Simulation summary

r2SCAN ΔSCF gives an O atom (neighbours Ga at 1.88 Å (which has 3 O), In at 2.05 Å (5 O), In at 2.18 Å (6 O); 2.96 Å from the defect) at an O vacancy (charge 0; the missing O was bonded to 1 In, 1 Ga and 1 Zn; nearest metals Ga at 1.4 Å, Zn at 1.6 Å, In at 2.1 Å, Zn at 3.3 Å and Zn at 3.4 Å) in amorphous In-Ga-Zn-O (In:Ga:Zn = 5:1:3) (remark: not checked against measurements; a learned potential made the glass) a XPS chemical shift ΔE<sub>b</sub> of the O 1s level relative to its mean in the defect-free film of -0.28 eV.
harmonic transition-state theory on optB88-vdW//rev-vdW-DF2 predicts that MoI<sub>4</sub>_ads + H_ads → MoI<sub>3</sub>_ads + HI_ads on the Si-terminated tetragonal MoSi<sub>2</sub>(112) surface pre-covered by 7.3 hydrogen atoms per square nanometre (1.24 nm² cell) (remark: the same calculation in rev-vdW-DF2 missed its lab check on clean surfaces' barriers; the surface itself rearranges; the layer rearranges into a higher form than its reference, and a lower one may exist; it may split as it lands; only an estimate, as no saddle converged; may be too fast, as any rise to the separated fragments isn't counted) has a lg(k<sub>f</sub>/s⁻¹) at 200 °C, site-normalised, unit coverages of -6.9, a lg(k<sub>f</sub>/s⁻¹) at 300 °C, site-normalised, unit coverages of -3.4 and a lg(k<sub>f</sub>/s⁻¹) at 400 °C, site-normalised, unit coverages of -1.0.